shorted capacitor of polar (Pca21) Hf0.5Zr0.5O2 (001) on Ti-ended TiN(111) and under RuAl(110), 8 cation planes thick, ordered alloy, rock-salt TiN and CsCl-type RuAl strained to fit the film, abrupt single-domain model, polarization counted from cubic fluorite, polarized toward the top interface, at the interface that the polarization points toward
functional: r2SCAN+rVV10
remark: not checked against measurements; the film reconstructed here
areal density of Zr(film)–Al(electrode) contacts: 6.3 per nm²
closest Zr(film)···Al(electrode) contact: 2.82 Å
interatomic distance averaged over Zr(film)···Al(electrode) contacts: 3.02 Å
areal density of Hf(film)–Al(electrode) contacts: 6.3 per nm²
closest Hf(film)···Al(electrode) contact: 2.84 Å
interatomic distance averaged over Hf(film)···Al(electrode) contacts: 3.19 Å